Simulation summary

At the hybrid DFT (HSE06) level, Sn on Hf's site next to Y on Hf's site in monoclinic HfO2 (space group P21/c) (charge 0, spin 1/2, about C1 symmetry) shows a combined contribution of all hafnium atoms to the net spin magnetisation of -0.03 electrons, a combined contribution of all oxygen atoms to the net spin magnetisation of 1.02 electrons, a combined contribution of all tin atoms to the net spin magnetisation of -0.01 electrons and a combined contribution of all yttrium atoms to the net spin magnetisation of 0.01 electrons.